Calculated properties

ωB97M-V/C-PCM//B3LYP-D4 gives the aqueous oxidation of the Ge-Si bond of GeH(SiH3)(OH)-SiH3 (a cluster model of SiGe) by H2SO5 (3 further explicit waters, etchant at 1 mol/L, its parts already together, one-step oxidation) (remark: this method missed its lab check) a ΔG(separated reactants → reactant complex) at 25 °C of -0.6 kJ mol⁻¹, a Gibbs energy of the transition state relative to the separated reactants (Ge-O forms, Si-O forms, Ge-Si breaks, O-O breaks and 3 H transfers, 25 °C) of 85.7 kJ mol⁻¹ and a free energy of the product complex with respect to the isolated reactants at 25 °C of -447.3 kJ mol⁻¹.

ωB97X-D3(BJ) predicts that the transition state of the gas-phase reaction Hf(N(CH3)2)3Cp + SiH(NH2)3 → HfH(N(CH3)2)3 + Si(NH2)3(cyclo[CHCHCHCHCH]) (singlet path; second reactant: a molecular model of a hydride on nitride; surface modeled: silicon nitride) (remark: another of the model's groups binds in the highest saddle, which may lie too low) has a length of the breaking Hf–C bond of 2.75 Å, a Mayer bond order for the Hf-C bond being cleaved of 0.38, a length of the breaking Si–H bond of 1.63 Å, a Mayer bond order for the Si-H bond being cleaved of 0.58, a length of the developing hafnium–hydrogen bond of 2.11 Å and a BO_Mayer(Hf–H) of the forming bond of 0.38.

ωB97M-V//ωB97X-D3(BJ) predicts that the gas-phase protolysis WO(OH)3Cl + H2O → WO(OH)4 + HCl (remark: this method missed its lab check on activation energies; the saddle lies below the separated products) has an enthalpy of activation at 298 K (singlet pathway, from separated reactants) of 1.6 kJ mol⁻¹.

r²SCAN+rVV10 predicts that the reaction SiH2* → SiH* + H* (further dissociation; following SiH4 → SiH3* + H* and then SiH3* → SiH2* + H*; the grafted Si is bonded to three Cu of the surface) on clean copper (111) surface (0.88 nm² cell) (remark: not checked against measurements) has a reaction energy of -0.03 eV and a ΔEr to the product at the lowest-energy site found of -0.16 eV.

r²SCAN+rVV10 gives the band of the rock of BH2 bonded to B (mixed with the wag of H bonded to two B; one mode per cell) at the reacting site after the step Si-H* + B2H6 → Si-B2H5* + H2 on (2×1)-reconstructed Si(100) surface with each dimer atom capped by a single H (1.2 nm² cell) (remark: the product may have lower forms) a proportion of the band due to the named motion of 67 %.

rev-vdW-DF2 gives the Ta(CH3)3Cl2* → Ta(CH3)3Cl* + Cl* elementary reaction on Al-terminated Al3Ta ((110) facet) with an Cl precoverage of 7.2 per nm² (1.4 nm² cell) (remark: this method missed its lab check on clean surfaces' barriers; the surface itself rearranges; the layer rearranges into a lower form than its reference; the layer has a lower arrangement that the search missed; the barrier may be far too high, as the path may not begin at the reactant's lowest pose; counts from the reactant's rearranged layer; may include a further rebuilding of the surface; only an estimate, as no saddle converged) an activation energy from the adsorbed reactant of 1.76 eV.

HSE predicts that In_i point defect near the interface of a-Al2O3 on a-InGaZn4O7 (4.6 Å into the amorphous Al2O3 from interface 1, bonded to 5 O at charge +3, bonded to 1 Al + 3 O at charge +1, Fermi level at the VBM of amorphous InGaZn4O7, against tetragonal In) (remark: one site in one model; a hybrid's energy for a metal is a doubtful reference; not checked against measurements) has a formation energy, charge state +1 of -0.76 eV.

HSE06 on r²SCAN geometries predicts that an In atom (bonded to 6 O; 3.82 Å from the defect) at an O vacancy holding two H (charge 0; as two H on metals; the missing O was bonded to 2 In and 2 Zn; nearest metals In at 2.0 Å, Zn at 2.1 Å, Zn at 2.2 Å, In at 2.9 Å and Ga at 3.1 Å) in a-InGaZnO (In:Ga:Zn = 1:1:4) (remark: such values missed their lab check, which had only other elements; a learned potential made the glass) has a quadrupole coupling constant C_Q of ¹¹⁵In of -193 MHz.

collision-limit rate theory on PW6B95-D3(BJ)//ωB97X-D3(BJ) gives the gas-phase protolysis Co(tmeda)Cl2 + CH3CH(CH3)OH → Co(CH3CH(CH3)O)(tmeda)Cl + HCl (tmeda: tetramethylethylenediamine) (remark: the same calculation in ωB97M-V missed its lab check on rates; no saddle was found, and the real rate may be far lower) a log10 of an upper limit on the rate constant (cm³ molecule⁻¹ s⁻¹) at 100 °C in the high-pressure limit of -23.7, a log10 of an upper limit on the rate constant (cm³ molecule⁻¹ s⁻¹) at 200 °C in the high-pressure limit of -21.2, a log10 of an upper limit on the rate constant (cm³ molecule⁻¹ s⁻¹) at 300 °C in the high-pressure limit of -19.5 and a log10 of an upper limit on the rate constant (cm³ molecule⁻¹ s⁻¹) at 400 °C in the high-pressure limit of -18.3.

r²SCAN predicts that substitutional Cl on the O site in amorphous In-Ga-O (In:Ga = 1:5) (at an O site originally bonded to Ga at 1.87 Å, Ga at 1.91 Å, Ga at 1.92 Å) (remark: a learned potential made the glass; not checked against measurements; one site in one model; one of its charges may have a lower form; includes a lasting rearrangement of the glass; in a larger cell the conduction band may take its electrons) has a transition level (+/-) below Ec of -1.26 eV.

r²SCAN on r²SCAN+rVV10 geometries gives the adsorbed product of the step O-H* + Si2Cl6 → O-Si(SiCl3)Cl2* + HCl (SiCl3 = trichlorosilyl) on hydroxylated anatase TiO2 (001) facet with 4.7 singly coordinated OH groups per nm² (coverage 0.78 per nm²) (remark: the real surface's full reconstruction is left out; the product may have lower forms) a vacuum level (VL) shift due to the adsorbate, referenced to the adsorbate-free surface of 0.31 eV.

DD-r²SCAN gives P on N's site next to interstitial H in wurtzite GaN (space group P63mc) (net spin 1 μB at charge 0 and 0 μB at charge -1, in a metastable form at charge -1) (remark: one charge is never the lowest (negative U); such values missed their lab check) a vertical photoionisation energy for electron release from charge state -1 of 2.15 eV and a vertical photoluminescence energy for hole capture at charge -1 of 1.54 eV.